DFT results

At the r²SCAN on r²SCAN+rVV10 geometries level, a surface Hf atom (bonded to 4 F and 4 O; 2.3 Å below the adsorbate-free surface's top heavy atom) beside intact adsorbed H2O2 on fluorinated monoclinic HfO2(-111), with 18.3 F per nm² (coverage 0.76 per nm²) (remark: the surface is metastable, as it has a lower form; a bond of the surface opens) shows a ground-state partial charge on Hf from Bader analysis of 2.74 e and an atoms-in-molecules (AIM) charge on Hf with the core vacancy present and its charge counted of 2.93 e.